When the asymmetric 52.2° grain boundary (5 -11 3)/(-5 -9 7) (Σ31) in CsCl-type RuAl is calculated with DFT-PBEsol (remark: not checked against measurements; a lower structure may exist), the excess energy of the grain boundary per unit area is 1.72 J m-2.

When the Σ83 (992)[1-10] symmetric tilt grain boundary in bcc W is calculated with DFT-r2SCAN (remark: this method missed its lab check), the excess energy of the grain boundary per unit area is 2.458 J m-2 and the excess volume per unit interface area is 0.28 Å.

When the Σ11 (332)[1-10] symmetric tilt grain boundary in bcc Mo is calculated with DFT-r2SCAN (remark: this method missed its lab check), the excess energy of the grain boundary per unit area is 1.934 J m-2 and the excess volume per unit interface area is 0.22 Å.

We ran DFT-PBEsol on the Σ11 (441)/(-2-25)[1-10] asymmetric tilt grain boundary in CsCl-type NiAl (remark: not checked against measurements) and found that its excess energy of the grain boundary per unit area is 0.991 J m-2.

We ran DFT-r2SCAN on the Σ37 (743)[-111] symmetric tilt grain boundary in bcc Ta (remark: this method missed its lab check; may include another fault beside the boundary; may depend on the cell's size) and found that its excess energy of the grain boundary per unit area is 0.862 J m-2 and its excess volume per unit interface area is 0.05 Å.

When the 88°-misoriented asymmetric (9 2 -1)/(-4 3 -19) grain boundary in C11b-phase WSi2 is calculated with RPBE (remark: not checked against measurements), the excess energy of the grain boundary per unit area is 2.08 J m-2.

We ran DFT-r2SCAN on the asymmetric tilt boundary between (0 0 1) and (-7 7 2) planes of two fcc Cu grains rotated by 78.6° about [110] (remark: not checked against measurements; a lower structure may exist; may depend on the cell's size) and found that its excess energy of the grain boundary per unit area is 0.68 J m-2.

We ran RPBE on the (20-23) twin boundary in WC-type MoP (remark: not checked against measurements) and found that its excess energy of the grain boundary per unit area is 1.080 J m-2.

When the (11-25) twin–matrix interface in WC-type WC is calculated with DFT-r2SCAN (remark: not checked against measurements), the excess energy of the grain boundary per unit area is 3.924 J m-2 and the interfacial excess volume per unit area is 0.22 Å.

When the 41° (1 0 -1 -2)/(-1 6 -5 -16) asymmetric GB in hcp Ru is calculated with RPBE (remark: not checked against measurements), the excess energy of the grain boundary per unit area is 2 J m-2.

When the Σ3 (33-1)/(1 1 13)[1-10] asymmetric tilt grain boundary in fcc Rh is calculated with RPBE (remark: the same calculation in r2SCAN missed its lab check), the excess energy of the grain boundary per unit area is 0.987 J m-2.

When the Σ25 (430)[001] symmetric tilt grain boundary in diamond-cubic Si is calculated with DFT-r2SCAN (remark: not checked against measurements; may depend on the cell's size), the excess energy of the grain boundary per unit area is 0.670 J m-2 and the interfacial excess volume per unit area is -0.02 Å.

We ran DFT-r2SCAN on the Σ59 (7-13)[11-2] symmetric tilt grain boundary in CsCl-type IrAl (remark: not checked against measurements) and found that its excess energy of the grain boundary per unit area is 1.613 J m-2 and its excess volume per unit interface area is 0.52 Å.

When the Σ5 (310)[001] symmetric tilt grain boundary in CsCl-type RhAl is calculated with RPBE (remark: not checked against measurements), the excess energy of the grain boundary per unit area is 1.284 J m-2.

When the Σ75 (7-51)[11-2] symmetric tilt grain boundary in fluorite NiSi2 is calculated with RPBE (remark: not checked against measurements; a lower structure may exist; may depend on the cell's size), the excess energy of the grain boundary per unit area is 0.798 J m-2.

When the asymmetric 43.1° grain boundary (3 -15 5)/(13 -9 3) (Σ37) in fcc Ir is calculated with DFT-r2SCAN (remark: not checked against measurements), the excess energy of the grain boundary per unit area is 1.87 J m-2.

When the Σ13 (111) twist grain boundary in fcc Al is calculated with RPBE (remark: the same calculation in r2SCAN missed its lab check), the excess energy of the grain boundary per unit area is 0.220 J m-2.

We ran RPBE on high-angle Σ5 (210)[001] symmetric tilt GB of fcc Au (remark: the same calculation in r2SCAN missed its lab check) and found that its excess energy of the grain boundary per unit area is 0.324 J m-2.

We ran RPBE on the Σ17(410)[001] STGB in rocksalt ZrN (remark: not checked against measurements) and found that its excess energy of the grain boundary per unit area is 1.887 J m-2.

We ran DFT-HSE06 on the (103) twin boundary in the monoclinic phase of HfO2 (remark: not checked against measurements; a lower structure may exist; may depend on the cell's size) and found that its excess energy of the grain boundary per unit area is 1.501 J m-2.

We ran DFT-PBEsol on the Σ83 (119)[1-10] symmetric tilt grain boundary in rock-salt TiN (remark: not checked against measurements) and found that its excess energy of the grain boundary per unit area is 2.362 J m-2.

We ran DFT-PBEsol on the asymmetric 43.1° grain boundary (3 -15 5)/(13 -9 3) (Σ37) in fluorite CoSi2 (remark: not checked against measurements) and found that its excess energy of the grain boundary per unit area is 1.1 J m-2.

We ran DFT-r2SCAN on the asymmetric 82° (-5 5 -6)/(2 1 -1) GB in θ-phase CuAl2 (remark: not checked against measurements; sensitive to the k-points) and found that its excess energy of the grain boundary per unit area is 0.31 J m-2.

We ran RPBE on the Σ7 (321) twin boundary in B20 CoSi (remark: not checked against measurements) and found that its excess energy of the grain boundary per unit area is 1.240 J m-2.

When the Σ9 (114)[1-10] symmetric tilt grain boundary in bcc Nb is calculated with DFT-r2SCAN (remark: this method missed its lab check; a lower structure may exist), the excess energy of the grain boundary per unit area is 1.199 J m-2 and the excess volume per unit interface area is 0.09 Å.

When the Σ7 (21-30)[0001] symmetric tilt grain boundary in hcp Os is calculated with RPBE (remark: the same calculation in r2SCAN missed its lab check), the excess energy of the grain boundary per unit area is 2.166 J m-2.

We ran DFT-PBEsol on the Σ5 (001) twist grain boundary in fcc Ag (remark: the same calculation in r2SCAN missed its lab check) and found that its excess energy of the grain boundary per unit area is 0.544 J m-2.

We ran DFT-PBEsol on the (10-14)[1-210] symmetric tilt grain boundary in hcp Zr (remark: the same calculation in r2SCAN missed its lab check; may depend on the cell's size; the boundary is a wide layer) and found that its excess energy of the grain boundary per unit area is 0.599 J m-2.

We ran DFT-r2SCAN on the [1-210]-tilt symmetric grain boundary on (20-21) in hcp-Re (remark: this method missed its lab check) and found that its excess energy of the grain boundary per unit area is 0.938 J m-2 and its excess volume per unit interface area is 0.08 Å.

We ran DFT-PBEsol on the asymmetric 71° grain boundary (1 0 1)/(-4 3 -5) in D022 Al3Ti (remark: not checked against measurements) and found that its excess energy of the grain boundary per unit area is 1.38 J m-2.